First-principles data

GGA-PBE run on Cu3FeSi4 (R3), at 2.5 GPa finished: DOS near EF (about ±0.2 eV) = 0.433 states/eV per atom
GGA-PBE run on L12 Pt3Ga (Pm-3m), on the lattice of Pt3Al finished: elastic stiffness coefficient c44 = 102.6 GPa, ν (Hill average) = 0.339, polycrystalline longitudinal elastic wave velocity vl = 4.392 km s⁻¹, transverse elastic wave velocity in the polycrystal = 2.165 km s⁻¹, elastic-constant Debye temperature TD = 293.1 K
GGA-PBE run on Li2TaNbO6 (P4mm) finished: crystal density = 4.999 g/cm³, average nearest-neighbor distance = 1.942 Å, lattice parameter a = 3.940 Å, c-axis lattice parameter = 8.212 Å, average nearest-neighbor distance at the 12-coordinate Li site = 2.708 Å
HSE06@PBE run on SnSb2Te4, sheet, -1.5% biaxial strain in its plane finished: ionization potential (IP) = 4.5 eV
RPBE run on ordered Ga1.5Al0.5O3 (Cm, No. 8) finished: directional harmonic mean hole mass ⟨1/mh*⟩⁻¹ = 3.431 m₀
PBE+U run on Ca2ScMnO5 (Ima2) finished: lattice parameter a = 15.14 Å, lattice constant b = 5.728 Å, c-axis lattice parameter = 5.669 Å
MACE-MPA-0 (machine-learned potential) run on tantalum niobium carbide TaNb2C3 (Cmmm, No. 65) finished: E_form = -0.6 eV per atom
GGA-PBE run on ordered Sc0.5Ga0.5N (C2/m, No. 12), under biaxial strain of +3% in the (001) plane finished: strain energy Es = 18.14 meV/atom, average in-plane normal stress (+ tensile, − compressive) = 8.661 GPa
r²SCAN run on AlGa2PAs2 (Imm2, No. 44) finished: directional harmonic mean hole mass ⟨1/mh*⟩⁻¹ = 0.206 m₀
GGA-PBE run on BiSbSeTe2, freestanding sheet (remark: doubtful) finished: electron affinity (EA) = 4.3 eV
HSE run on lithium bismuth titanium oxide LiBiTi2O6 (R3, No. 146), under biaxial strain of -2% in the (0001) plane finished: calculated band gap = 3.9 eV
GGA-PBE run on Hf3ZrO8 (Pmm2) (remark: doubtful: it includes the strain energy of another functional's geometry) finished: E_form = -3.5 eV per atom
GGA-PBEsol run on manganese ruthenium silicide MnRu2Si (Fm-3m, No. 225), lattice fixed to that of MnFe2Si finished: DOS near EF (about ±0.2 eV) = 0.527 states/eV per atom, average Fermi velocity = 3.587 10⁵ m/s, spin polarization near the Fermi level = 75.99 %, largest local magnetic moment (spin contribution) = 2.487 μB
PBE+U run on Cu2PtV2O7 (Imma) finished: cell volume per atom = 15 Å³ per atom
EAM (force field) run on hcp iron (P63/mmc, No. 194), uniaxial strain ∥ [11-20]: -1.5% (remark: without LO-TO splitting) finished: ω_max(Γ) = 221 1/cm
WC run on omeiite (OsAs2) finished: calculated band gap = 0.5 eV [expt.: optical gap = 0.9 eV (298 K, approximate, diffuse reflectance)]